First-principles data

Calculations on adsorbed NH3 on Mo(110) with preadsorbed Cl at 8.9 atoms/nm² (A = 1.12 nm²) with rev-vdW-DF2 (remark: the layer rearranges into a higher form than its reference, and a lower one may exist) yield a closest N(ads)–Mo(surf) contact of 2.26 Å and an adsorbate N–H bond length of 1.03 Å.